{"formula": "tetragonal Ge2 Pb1 Si1", "sg": "P-4m2, tetragonal", "xc": "PBE", "density [g/cm^3]": 5.842, "mean distance to the closest neighbouring atom [Å]": 2.548, "lattice parameter a [Å]": 4.209, "unit cell dimension c [Å]": 6.106, "average Pb-site bond length (4 nearest neighbors) [Å]": 2.718}